DFT results

- gaseous In(iBu)Cl2: PBE0-D3(BJ) In-C distance (centre to ligand) 2.149 Å, In-Cl distance (centre to ligand) 2.332 Å, intrinsic atomic orbital charge on the central In 0.95 e, Bader charge on the central In 1.43 e
- gaseous InMe2(NSi2H6), name: (disilylamido)dimethylindium: ωB97X-D3(BJ) In-C distance (center to ligand) 2.129 Å, In-N distance 2.071 Å, C-In-C angle 137 degrees, C-In-N angle 112 degrees
- gaseous InMe2(OtBu), name: (tert-butoxo)dimethylindium: ωB97X-D3(BJ) In-C distance (center to ligand) 2.130 Å, In-O distance 2.000 Å, C-In-C angle 134 degrees, smallest C-In-O angle 106 degrees, largest C-In-O angle 120 degrees
- pre-reactive complex for gas-phase ligand exchange between In(CH3)3 and Zn(C2H5)2 to form In(C2H5)(CH3)2 and Zn(C2H5)(CH3), singlet: ωB97X-D3(BJ) In-C distance (bond that the reaction breaks) 2.18 Å, In-C Mayer bond order (bond that the reaction breaks) 0.98, Zn-C distance (bond that the reaction breaks) 2.00 Å, Zn-C Mayer bond order (bond that the reaction breaks) 0.92, In-C distance (bond that the reaction forms) 2.79 Å, In-C Mayer bond order (bond that the reaction forms) 0.09
- intermediate complex in the ligand exchange In(CH3)3 + Al(CH3)2Cl → In(CH3)2Cl + Al(CH3)3 in the gas phase, singlet, with both the old and the new bonds: ωB97X-D3(BJ) In-C distance (bond that the reaction breaks) 2.40 Å, In-C Mayer bond order (bond that the reaction breaks) 0.43, Al-Cl distance (bond that the reaction breaks) 2.29 Å, Al-Cl Mayer bond order (bond that the reaction breaks) 0.66, In-Cl distance (bond that the reaction forms) 2.55 Å, In-Cl Mayer bond order (bond that the reaction forms) 0.42
- gaseous InMe(NH3), name: ammine(methyl)indium: ωB97X-D3(BJ) In-C distance 2.248 Å, In-N distance 2.716 Å, C-In-N angle 80 degrees
- gaseous InMe(OH)⁺, singlet, cation of: hydroxo(methyl)indium: ωB97X-D3(BJ) In-C distance 2.073 Å, In-O distance 1.893 Å, C-In-O angle 174 degrees
- In(CH3)3 + SiH2Cl2 → In(SiHCl2)(CH3)2 + CH4 silylation transition state in the gas phase, singlet path: ωB97X-D3(BJ) In-C distance (breaking bond) 2.38 Å, In-C Mayer bond order (breaking bond) 0.55, H-Si distance (breaking bond) 1.83 Å, H-Si Mayer bond order (breaking bond) 0.46, In-Si distance (forming bond) 2.87 Å, In-Si Mayer bond order (forming bond) 0.30
- gaseous InMe3(NCMe), name: (acetonitrile)trimethylindium: ωB97X-D3(BJ) In-C distance (center to ligand) 2.163 Å, In-N distance 2.473 Å, C-In-C angle 119 degrees, C-In-N angle 95 degrees
- gaseous InMe3(OMe2), name: (dimethyl ether)trimethylindium: ωB97X-D3(BJ) In-C distance (center to ligand) 2.161 Å, In-O distance 2.407 Å, smallest C-In-C angle 119 degrees, largest C-In-C angle 120 degrees, smallest C-In-O angle 94 degrees, largest C-In-O angle 95 degrees
- gaseous InMe(NEt2)⁻, singlet, anion of: (diethylamido)(methyl)indium: ωB97X-D3(BJ) In-C distance (center to ligand) 2.287 Å, In-N distance 2.162 Å, C-In-N angle 95 degrees
- gaseous InMe3(py), name: trimethyl(pyridine)indium: ωB97X-D3(BJ) In-C distance (center to ligand) 2.167 Å, In-N distance 2.377 Å, C-In-C angle 119 degrees, smallest C-In-N angle 96 degrees, largest C-In-N angle 97 degrees
- gaseous InMe2(NEt2)⁻, doublet, anion of: (diethylamido)dimethylindium: ωB97X-D3(BJ) In-C distance (center to ligand) 2.220 Å, In-N distance 2.156 Å, C-In-C angle 110 degrees, smallest C-In-N angle 103 degrees, largest C-In-N angle 108 degrees
- gaseous [InMe2(OMe)]2: PBE0-D3(BJ) In-C distance (centre to ligand) 2.145 Å, In-O distance (centre to ligand) 2.175 Å, intrinsic atomic orbital charge on the central In 1.08 e, Bader charge on the central In 1.46 e, distance between the two central atoms 3.353 Å
- gaseous InMe2(OMe): PBE0-D3(BJ) In-C distance (centre to ligand) 2.136 Å, In-O distance (centre to ligand) 2.006 Å, intrinsic atomic orbital charge on the central In 1.11 e, Bader charge on the central In 1.39 e
- gaseous InMe(NMe2)⁺, singlet, cation of: (dimethylamido)(methyl)indium: ωB97X-D3(BJ) In-C distance (center to ligand) 2.073 Å, In-N distance 1.930 Å, C-In-N angle 180 degrees